[TASK] V_O + N near the interface of a-Al₂O₃ on a-InGa₃Zn₂O₈, a-Al₂O₃ side of interface 2, d = 0.4 Å (remark: one site in one model; a metastable level in HSE06; includes a wider rearrangement of the stack; the same calculation in HSE06 missed its lab check): (+1/0) charge transition level above the a-InGa₃Zn₂O₈ VBM = 2.37 eV
[DFT-r2SCAN] oxygen vacancy near the a-HfO₂/a-InGa₃Zn₂O₈ interface, distance to interface 2 = 2.6 Å, in a-InGa₃Zn₂O₈, nearest neighbors 1 × Ga, 1 × In, 1 × Zn (remark: one site in one model; a metastable level in HSE06; the glass itself may hold the carrier; the same calculation in HSE06 missed its lab check): (+1/0) charge transition level above the a-InGa₃Zn₂O₈ VBM = 1.50 eV